DFT results

Formula  Symmetry  Functional  Shear modulus G [GPa]  Young modulus [GPa]
trigonal Nb4CoAl7  P-3m1  r2SCAN meta-GGA  118  283
hexagonal Sc5AgPb3  P6_3/mcm  r2SCAN meta-GGA  45  112